## hydroxylated (001) surface of anatase TiO2 with 4.7 terminal OH groups per nm², C atom (bonded to 3 H and C) of intact adsorbed EtCOOH, at a coverage of 0.78/nm²
HSE06 ΔSCF on r²SCAN+rVV10 geometries results
remark: not checked against measurements; the real surface's full reconstruction is left out
ΔE_B(C 1s) vs. CH3CH2COOH(g) (C atom bonded to 3 H atoms and to C): -0.54 eV